Computed values

[SevenNet-l3i5 (machine-learned potential)] Mn₂PtCu (F222, No. 22) (remark: not the ground state): atomic volume = 14.2 Å3/atom